Calculated properties

single Bi atom adsorbed at a close-packed step of Au(100)
functional: r²SCAN+rVV10
energy at the step's foot relative to the terrace: 0.020 eV

Al1 Ga3 P4 [P-43m], As at an interstitial site, ordered alloy, chemical potentials referenced to the elemental phases
functional: HSE06
remark: a lower state may be missing; the guest may have taken a host atom's site; not checked against measurements
formation energy with Fermi level in mid gap: 3.95 eV
most stable charge with Fermi level in mid gap: 1 e
formation energy with Fermi level at valence band top (charge +1): 2.81 eV

monoclinic HfO2, pair made of Si substituting for Hf and W substituting for Hf, charge 0, spin 1, about C1 symmetry, nucleus: O with 1 W at 2.05 Å and 2 Hf at 2.07 to 2.13 Å, 2.05 Å from the atom with the most spin
functional: r²SCAN on HSE06 geometries
quadrupole coupling eQVzz/h of ¹⁷O: -2.70 MHz
net spin on the atom (in its Voronoi cell): 0.060 electrons

Ti2N [P42/mnm], cleavage on the (001) plane, anti-rutile-type structure, cut between atomic planes 1.51 Å apart, with Ti and N outermost on both sides
functional: r2SCAN
remark: r2SCAN probably overstates the clean faces' magnetism
traction (at a rigid opening of 0.15 Å): 24.1 GPa
traction (at a rigid opening of 0.3 Å): 38.2 GPa
traction (at a rigid opening of 0.45 Å): 44.9 GPa
traction (at a rigid opening of 0.6 Å): 46.7 GPa
traction (at a rigid opening of 0.8 Å): 44.0 GPa
traction (at a rigid opening of 1.05 Å): 35.5 GPa

Zr(NMe2)4 adsorbed on bare hexagonal La2O3(0001), adsorbed without dissociation, 0.83/nm²
functional: RPBE-D3//r²SCAN+rVV10
remark: not checked against measurements
adsorption energy (negative if bound): -2.13 eV

(Sr, Ta):HfO2, antipolar orthorhombic Pbca, Sr/(all cations) = 6.25%, Ta/(all cations) = 12.5%, cell and ions relaxed to zero stress, single Hf26Ta4Sr2O64 SQS cell
functional: HSE06 on r²SCAN+rVV10 geometries
remark: not checked against measurements
highest filled level relative to the polar Pca21 phase's (aligned at the anions): 0.48 eV
lowest empty level relative to the polar Pca21 phase's (aligned at the anions): -0.17 eV

4H-SiC, Hg substituting for Si, 4H polytype, charge -1, spin 1/2, on the hexagonal site of Si, about C1 symmetry, nucleus: C with 4 Si at 1.87 to 1.89 Å, 6.41 Å from the atom with the most spin
functional: PBEsol on HSE06 geometries
isotropic ¹³C hyperfine coupling a: 8.00 MHz
axial ¹³C hyperfine coupling b (A∥ = a + 2b): 6.87 MHz
net spin on the atom (in its Voronoi cell): 0.060 electrons

cubic Y2O3 [Ia-3], Ni on Y's site, charge 0, spin 1/2, on the Y site with 6 O at a mean 2.28 Å, about Ci symmetry
functional: r²SCAN on HSE06 geometries
net spin on all the Ni atoms: 1.00 electrons
net spin on all the O atoms: -0.01 electrons
net spin on all the Y atoms: 0.01 electrons

hydroxylated (101) face of α-cristobalite (SiO2) bearing 4.9 Q³ silanols per nm², etch step (*NH)SiF3 + HF(g) → *NH2 + SiF4(g) (HF breaking the last Si-N back bond), periodic slab with a lateral area of 1.63 nm²
functional: r²SCAN+rVV10
remark: the reference surface relaxed to a lower form; the saddle covers only part of the step
Si-F distance at the transition state (a bond that the reaction forms): 2.28 Å
N-H distance at the transition state (a bond that the reaction forms): 1.19 Å
F-H distance at the transition state (a bond that the reaction breaks): 1.26 Å
Si-N distance at the transition state (a bond that the reaction breaks): 1.78 Å
lower bound on the transition state's imaginary frequency: 572 cm-1

amorphous In-Ga-Zn-O (In:Ga:Zn = 1:1:2), In atom (bonded to 6 O at 2.10 to 2.32 Å), defect-free, melt-quenched sample 8
functional: LAK on r²SCAN geometries
remark: such values missed their lab check, which had only other elements; a learned potential made the glass
quadrupole coupling C_Q of ¹¹⁵In: -127 MHz

θ-Al2O3, pair made of Mg substituting for Al and H at an interstitial site, charge -1, spin 1/2, on the Al site with 6 O at a mean 1.93 Å, about C1 symmetry, nucleus: Mg with 6 O at 1.97 to 2.12 Å, part of the defect, 2.52 Å from the atom with the most spin
functional: HSE06
remark: this charge is never the stable one
quadrupole coupling eQVzz/h of ²⁵Mg: 5.57 MHz
field-gradient asymmetry η: 0.56
net spin on the atom (in its Voronoi cell): -0.002 electrons

formation of 2 SiH3* from Si2H6* on Ir(111) with acac preadsorbed at an areal density of 3.1 nm⁻², 1.61 nm² cell, acac: acetylacetonate
functional: rev-vdW-DF2
remark: not checked against measurements; it may split as it lands; a bond is so stretched that an adsorbate may be little more than its pieces; the layer rearranges into a higher form than its reference, and a lower one may exist; the layer has a lower arrangement that the search missed; the search may have missed a lower arrangement of the layer
reaction energy (each species adsorbed separately): -3.19 eV

monoclinic ZrO2 [P21/c], pair made of C substituting for O and Ta substituting for Zr, charge 0, spin 1/2, on the O site with 4 Zr at a mean 2.21 Å, about C1 symmetry, nucleus: Zr with 6 O at 2.04 to 2.31 Å and 1 C at 2.25 Å, 2.25 Å from the atom with the most spin
functional: PBEsol on HSE06 geometries
remark: this charge is never the stable one
net spin on the atom (in its Voronoi cell): 0.030 electrons

cubic InP [F-43m], Cu substituting for In
functional: r²SCAN+rVV10 with HSE06 band edges
remark: a charge may not be stable; this method missed its lab check
highest stable charge: 0.00 e

C1 Ti1 [Fm-3m], dissolved Sb, chemical-potential range limited by precipitation of the pure elements or by vacancies forming spontaneously, without other compounds as competing phases
functional: PBEsol on r²SCAN geometries
remark: not checked against measurements
equilibrium activation energy of diffusion as an interstitial, from its most stable site (Ti-rich): 8.65 eV
equilibrium activation energy of diffusion as an interstitial, from its most stable site (C-rich): 9.18 eV

SiH3F* → SiH3* + F* on Si-terminated HfSi(210) (b < c < a)
functional: rev-vdW-DF2
remark: not checked against measurements
reaction energy (each species adsorbed separately): -0.27 eV

hexagonal BN, pair made of a N-on-B antisite defect and the B vacancy, at the measured lattice, charge 0, spin 1/2, about Cs symmetry, nucleus: N with 2 B at 1.38 to 1.40 Å, 2.47 Å from the atom with the most spin
functional: HSE06
principal ¹⁴N hyperfine value (smallest in size): 81.0 MHz
principal ¹⁴N hyperfine value (middle in size): 84.3 MHz
principal ¹⁴N hyperfine value (largest in size): 140 MHz
core-polarization part of the isotropic ¹⁴N hyperfine coupling: -18.6 MHz

MgO(100) (clean surface), B atom (bonded to 3 F, and to O of the surface) of intact adsorbed BF3, surface coverage 0.71 nm⁻²
functional: HSE06 ΔSCF on r²SCAN+rVV10 geometries
remark: its lab check passed, but had no case like this
core-level B 1s binding energy (from the vacuum level of the adsorbate-free surface, calibrated to one measured line): 198.59 eV

anatase TiO2 [I41/amd], Zn on Ti's site, net spin 2 μB at charge +2 and 1 μB at charge +1
functional: DD-r²SCAN
remark: the same atoms are lower as another defect; such values missed their lab check
vertical emission energy if radiative (electron capture at charge +2): 1.72 eV

RuO4 on the 2×1 reconstructed Si(100) surface terminated by one F per dimer atom, coverage 0.85 per nm², reacted: split into RuO2 (on Si) and 2 × O (on Si), 2 Ru-O bonds opened
functional: r²SCAN+rVV10
remark: not checked against measurements; other products may be lower
reactive adsorption energy from the gas (negative if exothermic): -7.71 eV

reaction AlH(CH3)2* → AlH(CH3)* + CH3* on Al-terminated γ-TiAl(110) precovered with 4.4 N(CH3)2 per nm², simulation cell of 1.37 nm² in the surface plane
functional: r²SCAN+rVV10//rev-vdW-DF2
remark: the same calculation in rev-vdW-DF2 missed its lab check on clean surfaces' barriers; the layer rearranges into a higher form than its reference, and a lower one may exist; only an estimate, as no saddle converged; the slab's lower magnetic state isn't used; further bonds break past the saddle
reverse activation barrier from the separately adsorbed products: 1.53 eV
energy of the transition state relative to the gas-phase reactant: -0.40 eV

Al3 As4 In1 [P-43m], Pt substituting for Al, chemically ordered alloy, growth conditions giving the lowest formation energy, Δμ(Pt) = -1.24 eV, Δμ(Al) = -0.98 eV with respect to elemental Pt and Al
functional: r²SCAN with HSE06 band edges + a polaron self-interaction correction
remark: not checked against measurements
formation energy with Fermi level at valence band top (charge 0): 2.68 eV
formation energy with Fermi level in mid gap: 2.68 eV

(100) 180° DW in the tetragonal phase of Pb0.667Ca0.333TiO3, one randomly disordered 180-site structure
functional: r²SCAN+rVV10
mean bond length of Pb (inside a domain): 2.734 Å
mean bond length of Ca (inside a domain): 2.563 Å
mean bond length of Ti (inside a domain): 1.953 Å
mean bond length of Pb (at the wall): 2.822 Å
mean bond length of Ca (at the wall): 2.726 Å
mean bond length of Ti (at the wall): 1.962 Å

Rh(CH2CHCH2)(CO)2 + Cl2 → Rh(CH2CHCH2)Cl2(CO)2 (gas phase, oxidative addition)
functional: PBE0-D3(BJ)//ωB97X-D3(BJ)
remark: the same calculation in ωB97M-V missed its lab check on transition metals' reaction enthalpies
reaction enthalpy at 298 K: -198.6 kJ/mol